Computed values

hexagonal Sc5Si3 (No. 193) by r2SCAN => V/N 19.6 A^3/atom
(100) orthorhombic Ga3Zr2 surface (No. 43) by r2SCAN+rVV10 => surface energy 1.88 J m-2
wurtzite SiC by r2SCAN => lattice thermal conductivity along the most conductive direction at room temperature (BTE, r2SCAN) 501.60 W/(m·K), increase in κL from natural abundance to isotopically pure at room temperature in r2SCAN 12.7 %
rhombohedral WBi6O12 (No. 148) by r2SCAN+rVV10 => density ρ 9.37 g/cc, formation energy ΔEcp relative to the most competing phases 15 meV atom⁻¹, cohesion energy 4.61 eV per atom
Ra2Si (Pnma), (010) surface by r2SCAN => surface energy 0.43 J m-2
infinite-layer CuSrO2 (No. 123) by r2SCAN+U => density ρ 5.76 g/cc, formation energy ΔEcp relative to the most competing phases 11 meV atom⁻¹ [experiment: CuSrO2 (Cmcm): density 5.32 g/cm³ (single crystal, X-ray density)]
γ-TiAl (P4/mmm) by r2SCAN (remark: the magnetic order is undecided) => net magnetization 0.00 μB/atom
orthorhombic Cs2S3 (No. 36) by r2SCAN+rVV10 => bulk elastic modulus 15 GPa
zinc-blende CaS by HSE06 => calculated band gap Eg 4.64 eV [experiment: CaS (Fm-3m): band gap 4.4 eV]
tetragonal Nb4BaO6 (No. 123) by r2SCAN => width of the spectral range with hyperbolic behavior 0.00 eV, C* value in CIELAB colour space 13, lightness index L* 71, color coordinate a* -2, b* (yellowness/blueness) 12, lowest principal plasma energy 2.93 eV
Rh2MoO6 (P42/mnm) by r2SCAN (remark: only rough, in a semimetal) => ratio of the second-largest to the largest principal plasma energy 0.89
tetragonal ZnBaSbF (No. 129) by r2SCAN+rVV10 => shear modulus G 21 GPa, Young's modulus 55 GPa
monoclinic Cd5SeS4 (No. 4), carriers: electrons by HSE06 with spin-orbit coupling where it matters, over all directions => me* 0.17 m_e
LiThHg2 (Fm-3m) by r2SCAN => formation enthalpy -0.35 eV per atom
(110) orthorhombic OsTi5 surface (No. 65) by r2SCAN => surface energy 2.23 J m-2
cubic Ni2GeO4 (No. 227) by r2SCAN+U with independent particles and r2SCAN+U's gap, at long wavelengths => zero-frequency birefringence at the independent-particle level 0.007, static refractive index in the independent-particle approximation 2.07